Simulation summary

## K4CrPtF12 [R-3m]
PBEsol results
remark: doubtful: it includes the strain energy of another functional's geometry
ΔE_f: -2.5 eV atom⁻¹